When beta-dicalcium silicate is calculated with DD-r²SCANH, the calculated band gap is 8.47 eV.
We ran DFT-PBE on yttrium gallium fluoride (YGaF6) (P-31c, No. 163) and found that its volumetric mass density is 3.86 g/cm3, its ΔE vs. competing phases is 24 meV/atom and its cohesive energy of the solid is 5.07 eV per atom.